DFT results

Formula  Space group  System  Theory  Remark  Result
Hg5Cu3  P4/mmm  -  MACE-MPA-0 (machine-learned potential)  doubtful: the cell is unstable against strain in DFT  elastic modulus C11 75.55 GPa; elastic modulus C12 60.23 GPa; elastic modulus C13 51.59 GPa; elastic modulus C33 65.22 GPa; elastic modulus C44 -17.31 GPa
NaUN₄  R3̄m  -  DFT (PBEsol)  doubtful: the cell is unstable against strain in DFT  elastic modulus C11 -24.51 GPa; elastic modulus C12 353.5 GPa; elastic modulus C13 16.46 GPa; elastic modulus C33 59.70 GPa; elastic modulus C44 21.39 GPa
TiCoCuNi  F4̄3m  -  EAM (force field)  doubtful: the cell is unstable against strain in DFT  elastic modulus C11 123.4 GPa; elastic modulus C12 129.7 GPa; elastic modulus C44 83.87 GPa
BaZn₂Bi₂  P3̄m1  -  BEEF-vdW  doubtful: the cell is unstable against strain in DFT  elastic modulus C11 54.71 GPa; elastic modulus C12 17.76 GPa; elastic modulus C13 19.58 GPa; elastic modulus C33 49.95 GPa; elastic modulus C44 -4.21 GPa
Au₄Ge  I4̄2m  -  PET-OMat-S (machine-learned potential)  -  elastic modulus C11 88.07 GPa; elastic modulus C12 80.10 GPa; elastic modulus C13 101.8 GPa; elastic modulus C33 179.2 GPa; elastic modulus C44 20.24 GPa
MoPt3Si2  P4/mmm  -  SevenNet-l3i5 (machine-learned potential)  -  elastic modulus C11 193.1 GPa; elastic modulus C12 261.1 GPa; elastic modulus C13 256.5 GPa; elastic modulus C33 335.6 GPa; elastic modulus C44 -406.2 GPa
Ag₆In₂BiSb  P6̄m2  -  MACE-MPA-0 (machine-learned potential)  -  elastic modulus C11 58.13 GPa; elastic modulus C12 58.07 GPa; elastic modulus C13 31.48 GPa; elastic modulus C33 84.86 GPa; elastic modulus C44 5.92 GPa
NbAl8  I4/mmm  -  PET-OMat-S (machine-learned potential)  -  elastic modulus C11 92.84 GPa; elastic modulus C12 134.1 GPa; elastic modulus C13 58.46 GPa; elastic modulus C33 154.3 GPa; elastic modulus C44 16.14 GPa
Mn2CoMg  F-43m  -  SevenNet-0 (machine-learned potential)  not the ground state  elastic modulus C11 33.89 GPa; elastic modulus C12 44.75 GPa; elastic modulus C44 13.61 GPa
Hf₃V₂C₃N₂  I4/mmm  on the lattice of Hf3Nb2C3N2  SevenNet-0 (machine-learned potential)  -  elastic modulus C11 331.1 GPa; elastic modulus C12 144.1 GPa; elastic modulus C13 152.9 GPa; elastic modulus C33 67.93 GPa; elastic modulus C44 84.39 GPa
TaCoNiGa  F4̄3m  -  PET-OMat-S (machine-learned potential)  -  elastic modulus C11 199.7 GPa; elastic modulus C12 200.8 GPa; elastic modulus C44 71.47 GPa
Hf2ZrVO8  P-42m  -  PET-OMat-S (machine-learned potential)  -  elastic modulus C11 361.0 GPa; elastic modulus C12 140.0 GPa; elastic modulus C13 128.0 GPa; elastic modulus C33 358.9 GPa; elastic modulus C44 -60.31 GPa